{"formula": "ordered Hf0.25Ti0.75C", "sg": "Cmmm, #65", "xc": "GFN1-xTB (tight binding)", "lowest optical phonon at the zone centre (negative if imaginary) [cm⁻¹]": 154.9}
{"formula": "lanthanum ditelluride", "sg": "C2/m, #12", "case": "uniaxially strained by +1.5% along [100], zero transverse strain", "xc": "DFT (r2SCAN)", "lowest optical phonon at the zone centre (negative if imaginary) [cm⁻¹]": 42.29}
{"formula": "Hf2Al", "sg": "P-62m, #189", "case": "fixed Ti2Al cell", "xc": "DFT-PBEsol", "lowest optical phonon at the zone centre (negative if imaginary) [cm⁻¹]": 109.4}
{"formula": "RhIn2", "sg": "Cmc2_1, #36", "xc": "DFT-PBEsol", "lowest optical phonon at the zone centre (negative if imaginary) [cm⁻¹]": 27.32}